When an O atom (bonded to 3 Ga; 3.04 Å from the defect) at interstitial H (charge -1; as H on metal; nearest metals Ga at 1.6 Å, Ga at 1.8 Å, Ga at 2.8 Å, Ga at 2.8 Å and Ga at 3.0 Å) in am-Ga2O3 is calculated with r2SCAN (remark: such values missed their lab check; a learned potential made the glass; usually not the lowest form at this charge; includes a lasting rearrangement of the glass), the quadrupole coupling C_Q of ¹⁷O is 4.91 MHz and the field-gradient asymmetry η is 0.46.

We ran LAK on r2SCAN geometries on an O atom (of a hydroxyl; neighbours Zn at 2.14 Å (which has 5 O), In at 2.18 Å (5 O), In at 2.36 Å (6 O), In at 2.50 Å (6 O); H at 0.978 Å; 0.98 Å from the defect) at interstitial H (charge +1; as a hydroxyl; nearest metals In at 2.3 Å, In at 2.5 Å, In at 2.6 Å, Zn at 2.7 Å and In at 2.8 Å) in amorphous oxide with a metal composition of In:Ga:Zn = 3:2:1 (remark: such values missed their lab check; a learned potential made the glass) and found that its quadrupole coupling C_Q of ¹⁷O is -5.65 MHz and its field-gradient asymmetry η is 0.16.

We ran HSE06 on r2SCAN geometries on an O atom (bonded to 3 Ga at 1.85 to 1.95 Å) in In-Ga-O in the amorphous phase (In:Ga at. ratio 1:2) (melt-quench model no. 3, without defects) (remark: such values missed their lab check; a learned potential made the glass) and found that its quadrupole coupling C_Q of ¹⁷O is 6.20 MHz.

When an O atom (bonded to 1 In, 2 Ga and 1 Zn; 2.51 Å from the defect) at an O vacancy holding one H (charge -1; as H on metal; the missing O was bonded to 1 In, 1 Ga and 1 Zn; nearest metals Zn at 2.2 Å, Ga at 2.2 Å, In at 2.5 Å, Ga at 2.8 Å and Zn at 3.1 Å) in amorphous In-Ga-Zn oxide (In:Ga:Zn = 1:4:1) is calculated with HSE06 on r2SCAN geometries (remark: such values missed their lab check; a learned potential made the glass; it may ionize in a larger cell; metals trap two of the electrons, and in HSE06 such forms are almost never as stable as charge +1), the quadrupole coupling C_Q of ¹⁷O is -1.54 MHz.

When an O atom (bonded to 2 In and 1 Ga; 3.32 Å from the defect) at interstitial H (charge -1; as a hydroxyl; nearest metals Ga at 2.5 Å, Ga at 2.5 Å, Ga at 2.6 Å, Ga at 2.6 Å and Ga at 2.9 Å) in In-Ga-O in the amorphous phase (In:Ga at. ratio 1:5) is calculated with HSE06 on r2SCAN geometries (remark: such values missed their lab check; a learned potential made the glass; metals trap two of the electrons, and in HSE06 such forms are almost never as stable as charge +1; includes a lasting rearrangement of the glass), the quadrupole coupling C_Q of ¹⁷O is 3.94 MHz.

When an O atom (bonded to 2 In and 1 Ga at 1.90 to 2.17 Å) in amorphous oxide with a metal composition of In:Ga:Zn = 10:1:1 (melt-quench model no. 7, without defects) is calculated with r2SCAN (remark: such values missed their lab check; a learned potential made the glass), the quadrupole coupling C_Q of ¹⁷O is 4.93 MHz and the field-gradient asymmetry η is 0.56.

We ran r2SCAN on an O atom (bonded to 4 Zn; 2.90 Å from the defect) at interstitial H (charge -1; as H on metal; nearest metals Zn at 1.7 Å, Ga at 1.8 Å, Zn at 2.2 Å, Zn at 3.0 Å and Zn at 3.1 Å) in Ga-Zn-O in the amorphous phase (Ga:Zn at. ratio 1:5) (remark: such values missed their lab check; a learned potential made the glass; usually not the lowest form at this charge) and found that its quadrupole coupling C_Q of ¹⁷O is 1.30 MHz and its field-gradient asymmetry η is 0.82.

We ran r2SCAN on an O atom (of a hydroxyl; neighbours In at 2.15 Å (which has 5 O), In at 2.20 Å (6 O); H at 0.983 Å; 0.98 Å from the defect) at an O vacancy holding two H (charge 0; as one H on metal and a hydroxyl; the missing O was bonded to 3 In; nearest metals In at 2.0 Å, In at 2.2 Å, In at 2.3 Å, Zn at 3.0 Å and In at 3.2 Å) in am-InGaZnO4 (remark: such values missed their lab check; a learned potential made the glass; includes a lasting rearrangement of the glass; the sign means little, as η is near 1) and found that its quadrupole coupling C_Q of ¹⁷O is 4.70 MHz and its field-gradient asymmetry η is 0.99.